First-principles data

MnNi2InN (P4/mmm)
functional: r2SCAN meta-GGA
bare plasma frequency ωpl: 3.20 eV
rms Fermi velocity ⟨v_F²⟩^(1/2): 3.16 ×10⁵ m/s
bulk resistivity × electron mean free path: 16.3 ×10⁻¹⁶ Ω m²
minimum plasma energy ħω_p: 3.18 eV
plasma frequency along the direction where it is highest: 3.21 eV
ρ0λ along the best axis: 16.0 ×10⁻¹⁶ Ω m²

In5IrSc (P4/mmm, #123)
functional: r2SCAN meta-GGA
bare plasma frequency ωpl: 4.61 eV
rms Fermi velocity ⟨v_F²⟩^(1/2): 7.38 ×10⁵ m/s
bulk resistivity × electron mean free path: 17.8 ×10⁻¹⁶ Ω m²
minimum plasma energy ħω_p: 3.87 eV
plasma frequency along the direction where it is highest: 4.94 eV
ρ0λ along the best axis: 15.8 ×10⁻¹⁶ Ω m²

LaTiN2 (Pmmn)
functional: r2SCAN meta-GGA
bare plasma frequency ωpl: 3.60 eV
rms Fermi velocity ⟨v_F²⟩^(1/2): 4.21 ×10⁵ m/s
bulk resistivity × electron mean free path: 17.3 ×10⁻¹⁶ Ω m²
minimum plasma energy ħω_p: 3.07 eV
plasma frequency along the direction where it is highest: 3.90 eV
ρ0λ along the best axis: 15.2 ×10⁻¹⁶ Ω m²

Ga11In3 (Immm, #71)
functional: r2SCAN meta-GGA
bare plasma frequency ωpl: 6.85 eV
rms Fermi velocity ⟨v_F²⟩^(1/2): 9.49 ×10⁵ m/s
bulk resistivity × electron mean free path: 10.9 ×10⁻¹⁶ Ω m²
minimum plasma energy ħω_p: 5.76 eV
plasma frequency along the direction where it is highest: 8.00 eV
ρ0λ along the best axis: 8.70 ×10⁻¹⁶ Ω m²

Ga3InCu4Ca2 (P-4m2, #115)
functional: r2SCAN meta-GGA
bare plasma frequency ωpl: 5.59 eV
rms Fermi velocity ⟨v_F²⟩^(1/2): 7.32 ×10⁵ m/s
bulk resistivity × electron mean free path: 12.1 ×10⁻¹⁶ Ω m²
minimum plasma energy ħω_p: 3.74 eV
plasma frequency along the direction where it is highest: 6.32 eV
ρ0λ along the best axis: 9.63 ×10⁻¹⁶ Ω m²

Al4Ag4Ca3 (I-43m, #217)
functional: r2SCAN meta-GGA
bare plasma frequency ωpl: 2.93 eV
rms Fermi velocity ⟨v_F²⟩^(1/2): 3.42 ×10⁵ m/s
bulk resistivity × electron mean free path: 21.1 ×10⁻¹⁶ Ω m²

MnPdPtAl (F-43m)
functional: r2SCAN meta-GGA
bare plasma frequency ωpl: 4.82 eV
rms Fermi velocity ⟨v_F²⟩^(1/2): 6.23 ×10⁵ m/s
bulk resistivity × electron mean free path: 13.7 ×10⁻¹⁶ Ω m²

In2Ni3Mg (P6/mmm, #191)
functional: r2SCAN meta-GGA
bare plasma frequency ωpl: 4.97 eV
rms Fermi velocity ⟨v_F²⟩^(1/2): 5.99 ×10⁵ m/s
bulk resistivity × electron mean free path: 12.9 ×10⁻¹⁶ Ω m²
minimum plasma energy ħω_p: 3.38 eV
plasma frequency along the direction where it is highest: 7.16 eV
ρ0λ along the best axis: 6.84 ×10⁻¹⁶ Ω m²

ScCuSi2 (Cmcm)
functional: r2SCAN meta-GGA
bare plasma frequency ωpl: 3.29 eV
rms Fermi velocity ⟨v_F²⟩^(1/2): 5.80 ×10⁵ m/s
bulk resistivity × electron mean free path: 28.3 ×10⁻¹⁶ Ω m²
minimum plasma energy ħω_p: 2.13 eV
plasma frequency along the direction where it is highest: 4.42 eV
ρ0λ along the best axis: 16.6 ×10⁻¹⁶ Ω m²

Os3Mo (P63/mmc, #194)
functional: r2SCAN meta-GGA
bare plasma frequency ωpl: 6.42 eV
rms Fermi velocity ⟨v_F²⟩^(1/2): 5.40 ×10⁵ m/s
bulk resistivity × electron mean free path: 6.96 ×10⁻¹⁶ Ω m²
minimum plasma energy ħω_p: 5.25 eV
plasma frequency along the direction where it is highest: 8.27 eV
ρ0λ along the best axis: 4.29 ×10⁻¹⁶ Ω m²

Rh9NiMn2 (P4/mmm, #123)
functional: r2SCAN meta-GGA
bare plasma frequency ωpl: 4.60 eV
rms Fermi velocity ⟨v_F²⟩^(1/2): 3.20 ×10⁵ m/s
bulk resistivity × electron mean free path: 8.23 ×10⁻¹⁶ Ω m²
minimum plasma energy ħω_p: 3.64 eV
plasma frequency along the direction where it is highest: 5.01 eV
ρ0λ along the best axis: 7.03 ×10⁻¹⁶ Ω m²

InAu2Pd9 (P4/mmm, #123)
functional: r2SCAN meta-GGA
bare plasma frequency ωpl: 4.94 eV
rms Fermi velocity ⟨v_F²⟩^(1/2): 3.80 ×10⁵ m/s
bulk resistivity × electron mean free path: 9.78 ×10⁻¹⁶ Ω m²
minimum plasma energy ħω_p: 4.44 eV
plasma frequency along the direction where it is highest: 5.17 eV
ρ0λ along the best axis: 9.36 ×10⁻¹⁶ Ω m²

AlPd6Ba2P (R-3m, #166)
functional: r2SCAN meta-GGA
bare plasma frequency ωpl: 0.57 eV
rms Fermi velocity ⟨v_F²⟩^(1/2): 1.87 ×10⁵ m/s
bulk resistivity × electron mean free path: 355 ×10⁻¹⁶ Ω m²
minimum plasma energy ħω_p: 0.42 eV
plasma frequency along the direction where it is highest: 0.63 eV
ρ0λ along the best axis: 297 ×10⁻¹⁶ Ω m²

InZn4Au3Ba2 (P-4m2, #115)
functional: r2SCAN meta-GGA
bare plasma frequency ωpl: 4.07 eV
rms Fermi velocity ⟨v_F²⟩^(1/2): 5.42 ×10⁵ m/s
bulk resistivity × electron mean free path: 18.0 ×10⁻¹⁶ Ω m²
minimum plasma energy ħω_p: 2.85 eV
plasma frequency along the direction where it is highest: 4.56 eV
ρ0λ along the best axis: 14.4 ×10⁻¹⁶ Ω m²

IrRuLa2P2O2 (P-4m2, #115)
functional: r2SCAN meta-GGA
bare plasma frequency ωpl: 2.79 eV
rms Fermi velocity ⟨v_F²⟩^(1/2): 5.91 ×10⁵ m/s
bulk resistivity × electron mean free path: 37.4 ×10⁻¹⁶ Ω m²
minimum plasma energy ħω_p: 0.28 eV
plasma frequency along the direction where it is highest: 3.41 eV
ρ0λ along the best axis: 25.0 ×10⁻¹⁶ Ω m²

V4Mo3Fe (P4/mmm)
functional: r2SCAN meta-GGA
bare plasma frequency ωpl: 4.78 eV
rms Fermi velocity ⟨v_F²⟩^(1/2): 4.56 ×10⁵ m/s
bulk resistivity × electron mean free path: 10.7 ×10⁻¹⁶ Ω m²
minimum plasma energy ħω_p: 3.11 eV
plasma frequency along the direction where it is highest: 5.43 eV
ρ0λ along the best axis: 8.46 ×10⁻¹⁶ Ω m²

Pd2CaP2 (P4/mmm, #123)
functional: r2SCAN meta-GGA
bare plasma frequency ωpl: 4.68 eV
rms Fermi velocity ⟨v_F²⟩^(1/2): 6.67 ×10⁵ m/s
bulk resistivity × electron mean free path: 16.5 ×10⁻¹⁶ Ω m²
minimum plasma energy ħω_p: 4.43 eV
plasma frequency along the direction where it is highest: 5.13 eV
ρ0λ along the best axis: 13.7 ×10⁻¹⁶ Ω m²

Ca3Au4Sn (R-3m)
functional: r2SCAN meta-GGA
bare plasma frequency ωpl: 4.03 eV
rms Fermi velocity ⟨v_F²⟩^(1/2): 5.67 ×10⁵ m/s
bulk resistivity × electron mean free path: 18.8 ×10⁻¹⁶ Ω m²
minimum plasma energy ħω_p: 3.80 eV
plasma frequency along the direction where it is highest: 4.14 eV
ρ0λ along the best axis: 17.8 ×10⁻¹⁶ Ω m²

Y2Pd3AuSn4 (P-4m2)
functional: r2SCAN meta-GGA
bare plasma frequency ωpl: 5.12 eV
rms Fermi velocity ⟨v_F²⟩^(1/2): 7.58 ×10⁵ m/s
bulk resistivity × electron mean free path: 14.6 ×10⁻¹⁶ Ω m²
minimum plasma energy ħω_p: 4.85 eV
plasma frequency along the direction where it is highest: 5.25 eV
ρ0λ along the best axis: 13.7 ×10⁻¹⁶ Ω m²

Pd2LaCaP2 (P-3m1, #164)
functional: r2SCAN meta-GGA
bare plasma frequency ωpl: 3.82 eV
rms Fermi velocity ⟨v_F²⟩^(1/2): 7.24 ×10⁵ m/s
bulk resistivity × electron mean free path: 24.9 ×10⁻¹⁶ Ω m²
minimum plasma energy ħω_p: 0.72 eV
plasma frequency along the direction where it is highest: 4.65 eV
ρ0λ along the best axis: 16.8 ×10⁻¹⁶ Ω m²

Y2MnNi3As4 (P-4m2)
functional: r2SCAN meta-GGA
bare plasma frequency ωpl: 2.69 eV
rms Fermi velocity ⟨v_F²⟩^(1/2): 3.53 ×10⁵ m/s
bulk resistivity × electron mean free path: 28.0 ×10⁻¹⁶ Ω m²
minimum plasma energy ħω_p: 1.67 eV
plasma frequency along the direction where it is highest: 3.07 eV
ρ0λ along the best axis: 22.8 ×10⁻¹⁶ Ω m²

ZnRh2Ti (P4/mmm, #123)
functional: r2SCAN meta-GGA
bare plasma frequency ωpl: 2.41 eV
rms Fermi velocity ⟨v_F²⟩^(1/2): 3.66 ×10⁵ m/s
bulk resistivity × electron mean free path: 37.3 ×10⁻¹⁶ Ω m²
minimum plasma energy ħω_p: 1.20 eV
plasma frequency along the direction where it is highest: 2.83 eV
ρ0λ along the best axis: 28.2 ×10⁻¹⁶ Ω m²

NiFeTa (Imma, #74)
functional: r2SCAN meta-GGA
bare plasma frequency ωpl: 2.55 eV
rms Fermi velocity ⟨v_F²⟩^(1/2): 1.65 ×10⁵ m/s
bulk resistivity × electron mean free path: 13.8 ×10⁻¹⁶ Ω m²
minimum plasma energy ħω_p: 2.32 eV
plasma frequency along the direction where it is highest: 2.83 eV
ρ0λ along the best axis: 11.5 ×10⁻¹⁶ Ω m²

Sn3Au2Sr2 (Cmcm, #63)
functional: r2SCAN meta-GGA
bare plasma frequency ωpl: 3.52 eV
rms Fermi velocity ⟨v_F²⟩^(1/2): 6.09 ×10⁵ m/s
bulk resistivity × electron mean free path: 26.4 ×10⁻¹⁶ Ω m²
minimum plasma energy ħω_p: 2.69 eV
plasma frequency along the direction where it is highest: 4.28 eV
ρ0λ along the best axis: 17.5 ×10⁻¹⁶ Ω m²

ZnPt2Sc (Pmmn, #59)
functional: r2SCAN meta-GGA
bare plasma frequency ωpl: 5.74 eV
rms Fermi velocity ⟨v_F²⟩^(1/2): 7.33 ×10⁵ m/s
bulk resistivity × electron mean free path: 11.5 ×10⁻¹⁶ Ω m²
minimum plasma energy ħω_p: 4.54 eV
plasma frequency along the direction where it is highest: 6.85 eV
ρ0λ along the best axis: 8.47 ×10⁻¹⁶ Ω m²

RuNiCaP2 (I-4m2, #119)
functional: r2SCAN meta-GGA
bare plasma frequency ωpl: 2.92 eV
rms Fermi velocity ⟨v_F²⟩^(1/2): 3.99 ×10⁵ m/s
bulk resistivity × electron mean free path: 24.0 ×10⁻¹⁶ Ω m²
minimum plasma energy ħω_p: 2.85 eV
plasma frequency along the direction where it is highest: 3.05 eV
ρ0λ along the best axis: 24.0 ×10⁻¹⁶ Ω m²

SrIr2GeAs (I4mm)
functional: r2SCAN meta-GGA
bare plasma frequency ωpl: 3.57 eV
rms Fermi velocity ⟨v_F²⟩^(1/2): 5.30 ×10⁵ m/s
bulk resistivity × electron mean free path: 21.3 ×10⁻¹⁶ Ω m²
minimum plasma energy ħω_p: 3.37 eV
plasma frequency along the direction where it is highest: 3.66 eV
ρ0λ along the best axis: 20.8 ×10⁻¹⁶ Ω m²

Ca5Mg4Zn (P4/mmm)
functional: r2SCAN meta-GGA
bare plasma frequency ωpl: 5.35 eV
rms Fermi velocity ⟨v_F²⟩^(1/2): 6.67 ×10⁵ m/s
bulk resistivity × electron mean free path: 12.3 ×10⁻¹⁶ Ω m²
minimum plasma energy ħω_p: 5.28 eV
plasma frequency along the direction where it is highest: 5.48 eV
ρ0λ along the best axis: 12.1 ×10⁻¹⁶ Ω m²

ZnMn7N2 (P4/mmm, #123)
functional: r2SCAN meta-GGA
bare plasma frequency ωpl: 2.38 eV
rms Fermi velocity ⟨v_F²⟩^(1/2): 3.28 ×10⁵ m/s
bulk resistivity × electron mean free path: 32.5 ×10⁻¹⁶ Ω m²
minimum plasma energy ħω_p: 1.63 eV
plasma frequency along the direction where it is highest: 2.67 eV
ρ0λ along the best axis: 27.3 ×10⁻¹⁶ Ω m²

YMg3Pd2 (P6/mmm)
functional: r2SCAN meta-GGA
bare plasma frequency ωpl: 5.15 eV
rms Fermi velocity ⟨v_F²⟩^(1/2): 6.28 ×10⁵ m/s
bulk resistivity × electron mean free path: 12.7 ×10⁻¹⁶ Ω m²
minimum plasma energy ħω_p: 4.61 eV
plasma frequency along the direction where it is highest: 6.10 eV
ρ0λ along the best axis: 9.96 ×10⁻¹⁶ Ω m²

BiAg6Br12 (R-3, #148)
functional: r2SCAN+rVV10
bare plasma frequency ωpl: 0.76 eV
rms Fermi velocity ⟨v_F²⟩^(1/2): 0.96 ×10⁵ m/s
bulk resistivity × electron mean free path: 86.1 ×10⁻¹⁶ Ω m²
minimum plasma energy ħω_p: 0.23 eV
plasma frequency along the direction where it is highest: 0.92 eV
ρ0λ along the best axis: 59.8 ×10⁻¹⁶ Ω m²

Mo2Sc2Ge2C (C2/m, #12)
functional: r2SCAN meta-GGA
bare plasma frequency ωpl: 2.55 eV
rms Fermi velocity ⟨v_F²⟩^(1/2): 4.32 ×10⁵ m/s
bulk resistivity × electron mean free path: 35.1 ×10⁻¹⁶ Ω m²
minimum plasma energy ħω_p: 2.30 eV
plasma frequency along the direction where it is highest: 2.85 eV
ρ0λ along the best axis: 28.4 ×10⁻¹⁶ Ω m²